Simulation summary

anatase TiO2 co-doped with 1 Y and 1 P on Ti sites per 16 formula units, lowest arrangement found, stress-free, space group Pm / r²SCAN+rVV10 (remark: not checked against measurements) / shortest lattice parameter: 3.707 angstrom / intermediate lattice parameter: 3.860 angstrom / maximum cell edge length, max(a, b, c): 9.778 angstrom / formula unit volume V_fu: 34.98 Å^3 / maximum atomic offset with respect to the ideal structure: 0.64 angstrom
TiO2:P,N (α-PbO2 structure, 1 P_Ti and 1 N_O per cell of 16 f.u.), lowest arrangement found, stress-free, space group P1 / r²SCAN+rVV10 (remark: not checked against measurements; the α-PbO2-type cell's phonons weren't tested) / shortest lattice parameter: 4.512 angstrom / intermediate lattice parameter: 4.912 angstrom / maximum cell edge length, max(a, b, c): 5.508 angstrom / formula unit volume V_fu: 30.50 Å^3 / maximum atomic offset with respect to the ideal structure: 0.54 angstrom